First-principles data

Q: What does GGA-PBEsol give for CrB$_3$ in R$\bar{3}$m, rhombohedral?
A: The volume is 7.8 Å³/atom.

Q: What does rVV10 give for C7H5Br2NO2 in P-1 (+3% uniaxial strain along [001], other dimensions held)?
A: The calculated band gap is 2.60 eV.